Al(CH3)Br2 on Mo(111)
functional: detailed balance with unit sticking on r2SCAN+rVV10//rev-vdW-DF2
remark: the same calculation in rev-vdW-DF2 missed its lab check on binding energies
log10 of the desorption rate constant in s⁻¹ (200 °C): -26.3
log10 of the desorption rate constant in s⁻¹ (300 °C): -18.6
log10 of the desorption rate constant in s⁻¹ (400 °C): -13.2

HfO2 (polar orthorhombic, No. 29) doped with Sc on 3.12% of cation sites and H on 1.56% of anion sites, fully relaxed (zero stress), one Hf31ScO63H SQS realization, single ferroelectric domain, Voigt axes 1 ∥ long lattice vector and 3 ∥ P counted from fluorite
functional: HSE06
remark: not checked against measurements
elastic constant C11: 380 GPa
elastic constant C22: 417 GPa
elastic constant C33: 413 GPa
elastic constant C23: 132 GPa
elastic constant C13: 107 GPa
elastic constant C12: 143 GPa

clean TiN(100), reaction CF3C2H4SH → C3H4F3S* + H* (by S-H scission, on the surface's metal atoms), A = 1.16 nm² per cell
functional: rev-vdW-DF2//r2SCAN+rVV10
remark: r2SCAN+rVV10 missed its lab check on barriers; a structure isn't fully relaxed
activation barrier (from the adsorbed state): 0.58 eV
transition-state energy (relative to the separated reactants): -0.23 eV

amorphous InGaZnO4 of low density (5.53 g/cm³), O atom (bonded to 1 Ga and 2 Zn at 1.83 to 2.00 Å), defect-free, quenched sample 7
functional: HSE06 on r2SCAN geometries
remark: such values missed their lab check; a learned potential made the glass
quadrupole coupling C_Q of ¹⁷O: -3.82 MHz

amorphous indium gallium zinc oxide with an atomic ratio of In:Ga:Zn = 2:1:2, O atom (bonded to 1 In and 3 Zn at 1.91 to 2.14 Å), defect-free, melt-quenched sample 1
functional: HSE06 on r2SCAN geometries
remark: such values missed their lab check; a learned potential made the glass
quadrupole coupling C_Q of ¹⁷O: 1.73 MHz

amorphous SiO2 with 4.1 OH per nm², reaction O-H* + HfCpCl3 → O-HfCl3* + CpH (HfCpCl3 = trichloro(cyclopentadienyl)hafnium) at a full inhibitor layer of bis(dimethylamino)dimethylsilane (bound by SiMe2(NMe2)2 + H* → SiC4H12N* + C2H7N; 2.1 per nm²), less one molecule per cell,, 1.45 nm² cell
functional: r2SCAN+rVV10
remark: not checked against measurements; one patch of a glass that a learned potential made; the reference layer relaxed to a lower form; the slab has a lower form
transition-state energy (relative to the separated reactants): 0.84 eV
activation barrier (from the adsorbed state): 1.55 eV
shift of the transition-state energy by the inhibitor (inhibited less uninhibited surface, each at its best site): 0.86 eV
reaction energy (from the separated reactants to the adsorbed products): 0.13 eV
reaction energy (from the separated reactants to the separated products): 0.12 eV

rhombohedral lanthanum aluminate, F at the O position neighboring H in an interstitial position, lowest-energy structure taken separately for each charge
functional: r2SCAN
remark: rough, as the host's stress is far from linear; not checked against measurements
lowest principal value of the elastic dipole (positive if it expands the crystal) (charge 0): -0.1 eV
middle principal value of the elastic dipole (positive if it expands the crystal) (charge 0): 7.7 eV
highest principal value of the elastic dipole (positive if it expands the crystal) (charge 0): 24.5 eV

aqueous reaction Si(OH)3-NH2 + OH⁻ (Si–N scission, SiN_x cluster model), 4 added explicit waters, c(etchant) = 1 mol/L, associative path instead of the lowest path located
functional: PBE0-D3(BJ)/SMD//B3LYP-D4
remark: this method missed its lab check; ωB97M-V's Si-N barriers are far below those from measured etch rates
Gibbs energy barrier at 25 °C (largest rise from the reactants or any minimum reached first): 58.0 kJ/mol

GaCl3 adsorbed on hydroxylated m-HfO2(-111), 2.3 terminal + 2.3 bridging OH nm⁻², molecular adsorption, coverage 0.76 nm⁻²
functional: r2SCAN+rVV10
shortest bond from adsorbate Cl to surface Hf: 2.74 Å
shortest bond from adsorbate Ga to surface O: 1.86 Å
largest change in Ga-Cl bond length on adsorption: 0.126 Å

gas-phase ion-pair formation e⁻ + SiH3(NMe2) → SiH3⁻ + NMe2⁺ + e⁻
functional: CCSD(T)//ωB97X-D3(BJ)
remark: not checked against measurements; a ground state's spin is unsure; the ion is taken intact, though it has a lower isomer
thermochemical threshold energy at 0 K: 11.40 eV

free-standing α-PbO2-type (Pbcn) TiO2(001) slab with 2 cation layers, pristine surface, indexed using lattice parameters 4.5, 5.5 and 4.9 Å
functional: r2SCAN+rVV10
remark: not checked against measurements; the film left that phase as it relaxed, and what it became depends on the search
excess stress per face along the cell's 4.54 Å edge (positive if tensile): -0.24 N/m
excess stress per face perpendicular to the cell's 4.54 Å edge (positive if tensile): 0.42 N/m
magnitude of the shear excess stress per face along the cell's 4.54 Å edge: 0.00 N/m

hydroxylated α-Al2O3(0001), with 15.3 bridging OH per nm², band of the antisymmetric deformation of CH3 bonded to O (mixed with the antisymmetric deformation of CH3 bonded to C; 2 modes per cell) at the reacting site after the step O-H* + Hf(MeCp)2Me(OMe) → O-Hf(MeCp)2(OMe)* + CH4, 1.4 nm² cell
functional: r2SCAN+rVV10
remark: not checked against measurements; the product may have lower forms
infrared intensity (per cell, field normal to the surface): 0.1 km/mol

the gas-phase dissociative electron attachment e⁻ + GeCl3(OPh) → GeCl2(OPh)⁻ + Cl
functional: ωB97M-V//ωB97X-D3(BJ)
remark: not checked against measurements
thermochemical threshold energy at 0 K: 0.02 eV

SiCl4 adsorbed on β-Si3N4(0001) with 6.0 OH and 6.0 NH per nm², coverage 0.67 per nm², intact
functional: r2SCAN+rVV10
remark: the surface is metastable, as it has a lower form
shortest nonbonded distance from adsorbate Cl to surface H: 2.87 Å
largest change in Si-Cl bond length on adsorption: 0.003 Å

isolated system of one neutral bromine atom and one neutral iridium atom, lowest-energy electronic solution found, vs. two non-interacting atoms
functional: scalar-relativistic MP2
remark: not checked against measurements; lacks spin-orbit coupling, which matters here
interaction energy (1.1 Å apart): 133.7 eV
interaction energy (1.2 Å apart): 82.38 eV
interaction energy (1.3 Å apart): 50.34 eV
interaction energy (1.4 Å apart): 30.09 eV
interaction energy (1.5 Å apart): 17.20 eV
interaction energy (1.6 Å apart): 9.012 eV

lanthanum bismuthide in Fm-3m, No. 225, after r2SCAN structural relaxation
functional: HSE06
remark: without dispersion, so weakly bound layers or chains may lie too far apart; its Fermi surface is small, so slight doping could change this greatly
mean Fermi velocity: 5.72 ×10⁵ m/s